Calculations on the surface reaction PFO_ads → PO_ads + F_ads on single-crystal Mo(110) with harmonic transition-state theory on RPBE//rev-vdW-DF2 yield a log10 of the forward rate constant in s⁻¹ (200 °C) of 5.3, a log10 of the forward rate constant in s⁻¹ (300 °C) of 6.7, a log10 of the forward rate constant in s⁻¹ (400 °C) of 7.6 and a log10 of the backward rate constant in s⁻¹ (300 °C, per site at unit coverages) of 1.5.
With harmonic transition-state theory on rev-vdW-DF2, we obtain for the reaction cyclo[CH(CH3)CH2CH2CH2CH2]* → cyclo[C(CH3)CH2CH2CH2CH2]* + H* on Ir(211) (remark: this method missed its lab check on barriers) a log10 of the forward rate constant in s⁻¹ (200 °C) of 9.7, a log10 of the forward rate constant in s⁻¹ (300 °C) of 10.1, a log10 of the forward rate constant in s⁻¹ (400 °C) of 10.3, a log10 of the backward rate constant in s⁻¹ (300 °C, per site at unit coverages) of 4.2 and a log10 of the reaction probability per collision from the gas (300 °C) of 0.0.
With harmonic transition-state theory on r2SCAN+rVV10//rev-vdW-DF2, we obtain for the reaction Ni(CH3C(CH2)CH3)Cl* → NiCl* + CH3C(CH2)CH3* on Al/Ni-terminated NiAl(110) (remark: the same calculation in rev-vdW-DF2 missed its lab check on barriers; only an estimate, as no saddle converged) a log10 of the forward rate constant in s⁻¹ (200 °C) of -0.5, a log10 of the forward rate constant in s⁻¹ (300 °C) of 1.9, a log10 of the forward rate constant in s⁻¹ (400 °C) of 3.6 and a log10 of the backward rate constant in s⁻¹ (300 °C, per site at unit coverages) of 8.1.
With harmonic transition-state theory on RPBE//rev-vdW-DF2, we obtain for C6* (chain) → 2 CCC* on Si-terminated Mo3Si(110) (chain-C6: a chain of bare carbon atoms) (remark: a much lower path may exist) a log10 of the forward rate constant in s⁻¹ (200 °C) of -4.8, a log10 of the forward rate constant in s⁻¹ (300 °C) of -1.5, a log10 of the forward rate constant in s⁻¹ (400 °C) of 0.9 and a log10 of the backward rate constant in s⁻¹ (300 °C, per site at unit coverages) of 4.3.
Calculations on the reaction cyclo[CH2CH2CH2CH2CH2CH2CHCH]* → cyclo[CH2CH2CH2CHCH2CH2CHCH]* + H* on Al/Ir-terminated IrAl(110) with harmonic transition-state theory on RPBE//rev-vdW-DF2 yield a log10 of the forward rate constant in s⁻¹ (200 °C) of -4.2, a log10 of the forward rate constant in s⁻¹ (300 °C) of -1.3, a log10 of the forward rate constant in s⁻¹ (400 °C) of 0.8, a log10 of the backward rate constant in s⁻¹ (300 °C, per site at unit coverages) of 5.7 and a log10 of the reaction probability per collision from the gas (300 °C) of -16.7.
With harmonic transition-state theory on RPBE//rev-vdW-DF2, we obtain for the reaction AlCpCl* → Al(Cp)* + Cl* on Al/Co-terminated CoAl(110) a log10 of the forward rate constant in s⁻¹ (200 °C) of -0.1, a log10 of the forward rate constant in s⁻¹ (300 °C) of 2.0, a log10 of the forward rate constant in s⁻¹ (400 °C) of 3.6 and a log10 of the backward rate constant in s⁻¹ (300 °C, per site at unit coverages) of -0.1.
Calculations on the surface dissociation step CH3* + * → CH2* + H* on Hf/N-terminated HfN(100) with harmonic transition-state theory on RPBE//rev-vdW-DF2 (remark: the program warned about an electronic state) yield a log10 of the forward rate constant in s⁻¹ (200 °C) of -4.5, a log10 of the forward rate constant in s⁻¹ (300 °C) of -1.6, a log10 of the forward rate constant in s⁻¹ (400 °C) of 0.5 and a log10 of the backward rate constant in s⁻¹ (300 °C, per site at unit coverages) of 5.7.
Calculations on the surface reaction CH3C(CH2)OH_ads → CH3C(CH)OH_ads + H_ads on single-crystal Ru(10-11) with harmonic transition-state theory on r2SCAN+rVV10//rev-vdW-DF2 (remark: the same calculation in rev-vdW-DF2 missed its lab check on barriers) yield a log10 of the forward rate constant in s⁻¹ (200 °C) of 10.5, a log10 of the forward rate constant in s⁻¹ (300 °C) of 11.0, a log10 of the forward rate constant in s⁻¹ (400 °C) of 11.3, a log10 of the backward rate constant in s⁻¹ (300 °C, per site at unit coverages) of 5.1 and a log10 of the reaction probability per collision from the gas (300 °C) of 0.0.